## Zr2MoSi6 (C222)
PET-OMat-S (machine-learned potential) results
bulk modulus B_0: 140 GPa

## orthorhombic MgNi₂Zr (010) surface (Amm2), 10.1-Å-thick slab
r2SCAN+rVV10 results
specific surface energy: 1.9 J/m²

## tetragonal BeHgS₂ (110) surface (I4̄2d), 7.7-Å-thick slab
PBEsol+D3(BJ) results
ionization potential: 6.1 eV

## trigonal BrCa₂H₃ (101̄0) surface (P3̄m1), 10.0-Å-thick slab
SCAN results
remark: doubtful: it includes the strain energy of another functional's geometry
specific surface energy: 1.0 J/m²

## monoclinic Au₃CuMg (C2/c), tin-on-magnesium substitution, substitution level 1/6
r²SCAN results
energy of substitution: 1.4 eV

## tetragonal PSc₅Se₄ (I4/m), chlorine-on-selenium substitution, substitution level 1/12
r²SCAN results
unit-cell parameter a: 8.635 Å
length of lattice vector c: 5.404 Å
mean dopant–neighbour distance over the 6 closest atoms: 2.865 Å
atomic volume change ΔΩ/Ω_0: -0.080 %

## orthorhombic AlPd₅Pt₂ (Pbam), neutral aluminum monovacancy, supercell size: 32 atoms, reference: pure elements
r²SCAN results
energy of formation: 3.9 eV

## roterbärite (BiCuPdSe₃), (001) facet, 6.7-Å-thick slab
HSE06 results
calculated band-gap energy: 1.5 eV

## orthorhombic AlIn₅ (Cmmm)
r²SCAN results
unit-cell parameter a: 5.098 Å
unit-cell parameter b: 13.30 Å
length of lattice vector c: 4.387 Å
mass density: 6.709 g/cm^3
mean NN distance: 3.076 Å
minimum interatomic distance: 3.030 Å

## orthorhombic Cu₂Ni₃Ti (Imm2)
HSE06 results
calculated band-gap energy: 0.0 eV

## monoclinic Br₂CdI₂Pb (C2/m), two-dimensional crystal, 1-layer
PBEsol+D3(BJ) results
remark: doubtful
average electron effective mass: 1.73 mₑ

## BaHCl2 (P2/m)
PET-MAD-S 1.6 (machine-learned potential) results
Debye temperature Θ_D from the average sound velocity: 220.8 K

## triclinic AlIn₅NP₅ (P1), carbon-on-nitrogen substitution, substitution level 1/4
PBEsol results
energy of substitution: 2.2 eV

## orthorhombic AgCa₂ (Pnma), neutral calcium self-interstitial, cell size N_atoms = 24
r²SCAN results
density of states N(E) averaged over approximately E_F ± 0.4 eV: 0.773 states/eV per atom

## orthorhombic BC₃K₂N₃ (Fdd2), arsenic-on-nitrogen substitution (4-fold site), substitution level 1/12
HSE06 results
unit-cell parameter a: 10.97 Å
unit-cell parameter b: 13.87 Å
length of lattice vector c: 9.094 Å
mean separation between the doped site and its nearest neighbour (NN): 1.691 Å
atomic volume change ΔΩ/Ω_0: 4.943 %

## tetragonal CaIr₂Zr (P4/mmm), neutral calcium-on-zirconium antisite defect, supercell size: 32 atoms, reference: pure elements
r²SCAN results
energy of formation: 2.3 eV

## trigonal F₆Mn₂Sn (P3̄1m), neutral manganese monovacancy, cell size N_atoms = 27
HSE06 results
calculated widest gap in the density of states around E_F: 3.381 eV
calculated HOMO-LUMO energy gap ΔE_HL: 3.381 eV
net spin magnetization integrated over the cell: 25 Bohr magnetons
largest on-site spin moment: 4.401 Bohr magnetons

## hexagonal Ag₂Au₃In (P6̄m2), neutral indium monovacancy, cell size N_atoms = 24
PBEsol results
remark: doubtful
density of states N(E) averaged over approximately E_F ± 0.4 eV: 0.341 states/eV per atom

## trigonal HgSe₂TeZn₂ (112̄0) surface (P3m1), 4.2-Å-thick slab
HSE06 results
calculated band-gap energy: 2.7 eV

## tetragonal Ag₃Sc₂ (110) surface (I4/mmm), 9.8-Å-thick slab
LDA results
density of states N(E) averaged over approximately E_F ± 0.2 eV: 0.876 states/eV per atom

## monoclinic As₂In₅N₂Sb (Cm), neutral arsenic monovacancy (site 2 of 2), cell size N_atoms = 30
r²SCAN results
density of states N(E) averaged over approximately E_F ± 0.4 eV: 0.121 states/eV per atom

## NbW2MoS8 (Pm)
r²SCAN results
density of states N(E) averaged over approximately E_F ± 0.4 eV: 0.265 states/eV per atom

## monoclinic CuMg₁₁Y (C2/m), neutral yttrium-on-copper antisite defect, cell size N_atoms = 52
r²SCAN results
density of states N(E) averaged over approximately E_F ± 0.4 eV: 0.448 states/eV per atom

## Ca2MnAlO5 (Ima2)
PBEsol+DMFT results
long-time d-shell moment in the paramagnet (maximum over sites): 3.872 Bohr magnetons
maximum equal-time d-shell moment: 3.956 Bohr magnetons